First-principles data

Sc2FeSiSn (C2/m), neutral Sn-on-Fe antisite, 30-atom cell, from the pure elements by SevenNet-l3i5 (machine-learned potential) => E_f 1.53 eV
Ir7Co (Fm-3m, #225), Pd-for-Co substitution, 1 in 4 by DFT (r2SCAN) => substitution energy 0.69 eV
Si2Se, Bi-for-Se substitution in a sheet, 1 in 16 by hybrid DFT (HSE06) => lattice parameter along the a axis 3.624 Å, lattice parameter b 3.912 Å, z_max − z_min of the atomic positions 7.449 Å, mean dopant–neighbour distance over the 2 closest atoms 2.651 Å, relative change in area per atom 0.418 %
RbKAuP (Amm2, #38), neutral K antisite on the Au site, 32-atom cell, from the pure elements by hybrid DFT (HSE06) (remark: doubtful: it includes the strain energy of another functional's geometry) => E_f 2.07 eV
IrSn2 (Fm-3m, #225), (311) surface, 7.7 Å film by HSEsol => work function Φ 4.69 eV
Cu6Zn5Al (C2/m, #12) by DFT (r2SCAN) => electronic DOS in a window of about ±0.4 eV centered on the Fermi energy 0.221 states/eV per atom
Sr2Cu, (110)-oriented film, about 8 Å thick, with Au for the outermost Cu by hybrid DFT (HSE06) => work function Φ 2.54 eV
Ba2AuCu3As4 (C222, #21) by DFT (r2SCAN) => lattice parameter along the a axis 6.348 Å, lattice parameter b 19.09 Å, lattice parameter c 10.25 Å